DFT results

When TePI [P3m1, No. 156] is calculated with AFQMC, the energy of cohesion is 2.334 eV per atom. We ran AFQMC on LiNaMoO₄ [I-4, No. 82] and found that its energy of cohesion is 5.012 eV per atom.